r2SCAN gives zinc metagermanate (ZnGeO3) in No. 62 an electronic part of the relative permittivity at the r²SCAN level of 4.33.